DFT results

HSE06 ΔSCF on r²SCAN+rVV10 geometries predicts that a C atom (bonded to 2 F and C; one of 2 alike) of intact adsorbed hexafluorobutadiene on clean anatase TiO2(101) (coverage 0.86 per nm²) (remark: not checked against measurements; at best metastable, as a reacted form is lower; less sure, as electrons probably drifted into a level that the hole pulls down) has a C 1s binding energy shift relative to C bonded to 2 F and C in gas-phase C4F6 of -0.19 eV.
r2SCAN predicts that an O atom (bonded to 3 Ga and 1 Zn; 2.87 Å from the defect) at interstitial H (charge +1; as a hydroxyl; nearest metals Zn at 2.2 Å, Zn at 2.5 Å, Ga at 2.7 Å, Zn at 2.7 Å and Ga at 2.8 Å) in amorphous Ga-Zn oxide (Ga:Zn = 1:1) (remark: such values missed their lab check; a learned potential made the glass; includes a lasting rearrangement of the glass) has an electric quadrupole coupling constant C_Q of the O-17 nucleus of 3.64 MHz and a quadrupolar asymmetry of 0.70.
HSE06 ΔSCF on r²SCAN+rVV10 geometries gives a Zr atom (in a molecule with no bond to the surface; bonded to 4 N) of intact adsorbed Zr(NEtMe)4 on (0001) face of beta-Si3N4 bearing 6.0 NH2 and 6.0 NH species per square nanometre (coverage 0.67 per nm²) (remark: not checked against measurements; less sure for a transition metal in a compound) a core-level Zr 3d5/2 binding-energy shift (relative to Zr bonded to 4 N in gaseous Zr(NEtMe)4) of -0.54 eV.
rev-vdW-DF2 gives an ordered monolayer of the amine C6H7N (R-NH2 → RNH2*, R = phenyl) on bare α-Al2O3(1-102) (2.74 molecules per nm², 2 per cell) an average number of bonds formed with the substrate of 1 per molecule and a mean bonding distance between nitrogen in the molecule and aluminum in the surface of 2.03 Å.
rev-vdW-DF2 predicts that the reaction Al(C2H5)(acac)* → Al(C2H5)* + acac* on Al/Cu-terminated θ-CuAl2(101) (acac: acetylacetonate) (remark: this method puts whole depositions too far uphill) has a reaction energy at infinite separation of the adsorbed species of 0.74 eV.
HSE06 on r²SCAN geometries gives an H atom (neighbours Ga at 1.58 Å (which has 4 O), Ga at 2.20 Å (4 O); nearest O at 2.39 and 2.66 Å) at an O vacancy with one H 3.5 Å away (charge -1; as H on metal; the missing O was bonded to 1 In and 2 Ga; the metals nearest to the vacant site are In at 1.5 Å, Ga at 1.7 Å, In at 2.6 Å, Ga at 2.9 Å and Ga at 3.2 Å) in amorphous In-Ga-Zn oxide (In:Ga:Zn = 1:2:1) (remark: such values missed their lab check, which had only other elements; a learned potential made the glass; metals trap two of the electrons, and in HSE06 such forms are almost never as stable as charge +1) a C_Q(²H) of 0.079 MHz and a quadrupolar asymmetry of 0.06.
ωB97M-V//r²SCAN+rVV10 gives acetic acid adsorbed on fluorinated wurtzite ZnO(0001), with 5.6 bridging F per nm² (coverage 0.92 per nm², reacted: split into C2H3O2 (on Zn) and H (on F), 1 O-H bond opened) (remark: not checked against measurements; the slab has an unscreened polarization field; other products may be lower) a reaction energy for chemisorption from the gas, with reaction at the surface (negative = exothermic) of -1.71 eV.
PBEsol predicts that O diffusion along the (20-21)[1-210] symmetric tilt grain boundary in hcp Ru (remark: the same calculation in r2SCAN missed its lab check) has a relative energy of substitutional O, referenced to the most stable O state there of 0.27 eV and a relative energy of interstitial O, referenced to the most stable O state there of 0.00 eV.